Simulation summary

Ti$_{3}$RuZn$_{4}$ in No. 123 was studied in AM05, where its DOS within ~0.2 eV of E$_{F}$ equals 0.895 states/eV per atom. Within HSE06 hybrid DFT, ZrPt$_{2}$S$_{2}$Te$_{4}$ in No. 156 (+2.25% isotropic strain within the (0001) plane) is found to have a DOS within ~0.2 eV of E$_{F}$ of 0.316 states/eV per atom. Within DFT (PBEsol), Zr$_{2}$S in No. 194 (under uniaxial strain of +1.5% in the [0001] direction) is found to have a DOS within ~0.2 eV of E$_{F}$ of 0.491 states/eV per atom, a strain-induced change in total energy of 2.976 meV/atom and a tension-positive uniaxial stress of 3.068 GPa. Within r2SCAN meta-GGA, AlGeSb in P-3m1 is found to have a DOS within ~0.2 eV of E$_{F}$ of 0.060 states/eV per atom. Eu$_{2}$Pd$_{3}$ in No. 71 was studied in rev-vdW-DF2+U, where its DOS within ~0.2 eV of E$_{F}$ equals 0.318 states/eV per atom, its spin polarisation near the Fermi level equals 1.49 % and its maximum site-projected spin moment equals 6.747 Bohr magnetons. Within DFT-LDA, W$_{2}$SnS$_{4}$Se$_{2}$ in No. 156 is found to have a DOS within ~0.2 eV of E$_{F}$ of 0.174 states/eV per atom. Ru$_{2}$HfGe$_{2}$ in No. 139 was studied in WC, where its DOS within ~0.2 eV of E$_{F}$ equals 0.362 states/eV per atom. Within WC, NbPt$_{2}$Al in No. 123 is found to have a DOS within ~0.2 eV of E$_{F}$ of 0.642 states/eV per atom and a ⟨v$_{F}$⟩ of 4.172 10⁵ m/s. Ta$_{2}$TiSi$_{2}$C$_{5}$ in No. 156 was studied in r2SCAN+rVV10+SOC, where its DOS within ~0.2 eV of E$_{F}$ equals 0.287 states/eV per atom. CdZnGe$_{2}$Bi$_{4}$ in No. 82 was studied in optB88-vdW, where its DOS within ~0.2 eV of E$_{F}$ equals 0.160 states/eV per atom. Within r2SCAN+SOC, V$_{2}$Ni$_{2}$PtPd in No. 25 (-0.5% isotropic strain within the (100) plane) is found to have a DOS within ~0.2 eV of E$_{F}$ of 0.806 states/eV per atom, a strain-induced change in total energy of 0.837 meV/atom and a mean in-plane stress σ$_{∥}$ (positive = tensile) of -1.997 GPa. Within GAM, trigonal BaSi2 in P-3m1 (+5.4% shear strain between [0001] and [1-100]) is found to have a DOS within ~0.2 eV of E$_{F}$ of 0.524 states/eV per atom, a ⟨v$_{F}$⟩ of 5.637 10⁵ m/s, a direction-averaged Drude plasma frequency of 4.910 eV and an orientationally averaged ρλ figure of merit of 13.84 10⁻¹⁶ Ω m². Within AM05, PdNi$_{2}$InSb in No. 156 is found to have a DOS within ~0.2 eV of E$_{F}$ of 0.531 states/eV per atom. Within optB86b-vdW, ZrTaRu$_{2}$ in No. 123 is found to have a DOS within ~0.2 eV of E$_{F}$ of 0.839 states/eV per atom and a ⟨v$_{F}$⟩ of 3.728 10⁵ m/s. SrAg$_{3}$Ga in No. 107 was studied in DFT (PBEsol), where its DOS within ~0.2 eV of E$_{F}$ equals 0.467 states/eV per atom, its Voigt–Reuss–Hill shear modulus equals 10.06 GPa, its Young's modulus E in the Hill approximation equals 28.71 GPa, its C11 equals 95.86 GPa, its C12 equals 35.56 GPa and its C13 equals 64.17 GPa. Within MS1, ZrAuZnSn in No. 47 is found to have a DOS within ~0.2 eV of E$_{F}$ of 0.355 states/eV per atom and a ⟨v$_{F}$⟩ of 6.459 10⁵ m/s. Sc$_{4}$PdNi$_{2}$Cu in No. 166 (+1% isotropic strain within the (10-10) plane) was studied in optB86b-vdW, where its DOS within ~0.2 eV of E$_{F}$ equals 0.687 states/eV per atom. β-Ti3Au in Pm-3n was studied in OFR2, where its DOS within ~0.2 eV of E$_{F}$ equals 0.948 states/eV per atom. CaYAgGa in F-43m was studied in OFR2, where its DOS within ~0.2 eV of E$_{F}$ equals 0.525 states/eV per atom and its ⟨v$_{F}$⟩ equals 5.371 10⁵ m/s. Within HSE06 hybrid DFT, TaNb$_{4}$Mo in No. 65 (+2% strain along the [100] axis, no transverse cell relaxation) is found to have a DOS within ~0.2 eV of E$_{F}$ of 0.952 states/eV per atom, a strain-induced change in total energy of 6.582 meV/atom and a tension-positive uniaxial stress of 5.872 GPa. AgLiCdO2 in P3m1 (on the lattice of NaLiCdO2) was studied in MS-PBEl, where its DOS within ~0.2 eV of E$_{F}$ equals 0.483 states/eV per atom. Within r2SCAN+D3(BJ), Ca$_{2}$Rh$_{3}$Mg in No. 166 is found to have a DOS within ~0.2 eV of E$_{F}$ of 0.636 states/eV per atom. Within PBEsol+SOC, PtZn$_{3}$ in No. 123 is found to have a DOS within ~0.2 eV of E$_{F}$ of 0.277 states/eV per atom and a ⟨v$_{F}$⟩ of 8.529 10⁵ m/s. Within r2SCAN meta-GGA, HfAuNiCu in No. 47 is found to have a DOS within ~0.2 eV of E$_{F}$ of 0.951 states/eV per atom and a ⟨v$_{F}$⟩ of 2.896 10⁵ m/s.